Computed values

Within DFT-r2SCAN, MoCr3 (No. 63) is found to have a magnetic moment per atom of 0.0 μB/atom.